Calculations on rhombohedral CuGeAsSe (No. 160) with Boltzmann equation in r2SCAN yield an off-diagonal share of the lattice thermal conductivity at 300 K from r2SCAN Boltzmann transport of 1.00 % and a mode-averaged phonon linewidth normalized by frequency at 300 K with the r2SCAN meta-GGA of 1.5 %.
Calculations on monoclinic LiNb₃O₈ (No. 14) with Boltzmann equation in r2SCAN yield an off-diagonal share of the lattice thermal conductivity at 300 K from r2SCAN Boltzmann transport of 25.37 %, a r2SCAN anisotropy ratio (max/min) of the lattice thermal conductivity κL at 300 K of 1.59, a lattice thermal conductivity along the least conductive direction at 300 K (r2SCAN) of 2.15 W/(m·K), a mode-averaged phonon linewidth normalized by frequency at 300 K with the r2SCAN meta-GGA of 3.5 % and a lattice thermal conductivity (κxx + κyy + κzz)/3 at 300 K (r2SCAN, BTE) of 2.70 W/(m·K).
Calculations on rhombohedral Cd₄ZnS₅ (No. 160) with Boltzmann equation in r2SCAN yield an off-diagonal share of the lattice thermal conductivity at 300 K from r2SCAN Boltzmann transport of 1.55 %, a lattice thermal conductivity anisotropy ratio κ_max/κ_min at 300 K (BTE, r2SCAN) of 1.12, a lattice thermal conductivity along the least conductive direction at 300 K (BTE, r2SCAN) of 6.96 W/(m·K), a mode-averaged phonon linewidth normalized by frequency at 300 K with the r2SCAN meta-GGA of 1.5 % and a lattice thermal conductivity (κxx + κyy + κzz)/3 at 300 K (r2SCAN, BTE) of 7.54 W/(m·K).
With Boltzmann equation in r2SCAN, we obtain for cubic Mg₃ZnSe₄ (No. 215) an off-diagonal share of the lattice thermal conductivity at 300 K from r2SCAN Boltzmann transport of 1.00 %, a lattice thermal conductivity anisotropy ratio κ_max/κ_min at 300 K (BTE, r2SCAN) of 1.00, a lattice thermal conductivity along the least conductive direction at 300 K (BTE, r2SCAN) of 16.26 W/(m·K), a mode-averaged phonon linewidth normalized by frequency at 300 K with the r2SCAN meta-GGA of 0.7 % and a lattice thermal conductivity (κxx + κyy + κzz)/3 at 300 K (r2SCAN, BTE) of 16.26 W/(m·K).